Computed values

Formula, Case, Functional, Remark, Initial-state O 1s core-level binding energy shift relative to the O average in the defect-free film [eV], Initial-state O 1s core-level binding energy shift relative to the same atom in the defect-free structure [eV]
non-crystalline In–Ga–Zn oxide with [In]:[Ga]:[Zn] = 1:2:1, "O atom (bonded to 2 In and 1 Ga; 2.84 Å from the defect) at an O vacancy (charge +2; the missing O was bonded to 1 In and 2 Ga; nearest metals Ga at 2.1 Å, Ga at 2.3 Å, In at 3.2 Å, In at 3.4 Å and Ga at 3.5 Å)", r²SCAN, "not checked against measurements; a learned potential made the glass; the structure isn't a minimum in HSE06; includes a lasting rearrangement of the glass; without the cell's charged background, about 0.2 eV higher per unit of positive charge; with the core hole its sign may differ", 0.04, 0.27
amorphous InGaO_x (In/Ga = 1/5), "O atom (bonded to 2 In and 1 Ga; 3.54 Å from the defect) at an O vacancy holding one H (charge -1; as H on metal; the missing O was bonded to 1 In and 2 Ga; nearest metals Ga at 1.3 Å, Ga at 2.0 Å, In at 2.2 Å, Ga at 3.5 Å and Ga at 3.6 Å)", r²SCAN, "not checked against measurements; a learned potential made the glass; metals trap two of the electrons, and in HSE06 such forms are almost never as stable as charge +1; without the cell's charged background, about 0.2 eV higher per unit of positive charge; with the core hole its sign may differ", -1.18, -0.28
amorphous In-Ga-Zn oxide (In:Ga:Zn = 2:3:1), "O atom (bonded to 1 In and 2 Ga; 3.53 Å from the defect) at interstitial H (charge -1; as H on metal; nearest metals In at 1.8 Å, In at 2.1 Å, Ga at 2.7 Å, Ga at 2.8 Å and In at 3.2 Å)", r²SCAN, "not checked against measurements; a learned potential made the glass; the structure isn't a minimum in HSE06; usually not the lowest form at this charge; includes a lasting rearrangement of the glass; without the cell's charged background, about 0.2 eV higher per unit of positive charge; with the core hole its sign may differ", 0.29, 0.01
melt-quenched amorphous InGaZnO₄ (quench rate 270 K/ps), "O atom (of a hydroxyl; neighbours In at 2.15 Å (which has 5 O), Zn at 2.30 Å (5 O), In at 2.42 Å (5 O); H at 0.974 Å; 0.97 Å from the defect) at interstitial H (charge +1; as a hydroxyl; nearest metals Zn at 2.6 Å, In at 2.6 Å, In at 2.7 Å, Zn at 2.9 Å and Ga at 3.2 Å)", r²SCAN, "not checked against measurements; a learned potential made the glass; includes a lasting rearrangement of the glass; without the cell's charged background, about 0.2 eV higher per unit of positive charge; with the core hole its sign may differ", 0.56, 0.75